Calculated properties

Crystal, Space group, System, Method, Remark, Result
RbScS₂, No. 166, "(112̄0)-oriented surface, d_slab = 11.4 Å", HISS, doubtful: it includes the strain energy of another functional's geometry, surface energy 0.55 J/m²
Y₈SnSb₃Te₄, No. 166, "neutral Te-on-Sb antisite defect (Te_Sb), 32-atom host supercell, chemical potentials taken from the elemental phases", DFT (LDA), doubtful: it includes the strain energy of another functional's geometry, formation energy -0.29 eV
Ag2In2SiS6, Cc, "neutral S vacancy (site 5 of 6), 44-atom cell", hybrid DFT (HSE06), -, mean outward shift of the defect site's first shell of neighbours 0.152 Å; largest shift of a host atom 0.770 Å
Y3IrPdAgIn3, P3, "Mg substituting for In, 1 in 9", r2SCAN+SOC, doubtful: it includes the strain energy of another functional's geometry, substitution energy 0.57 eV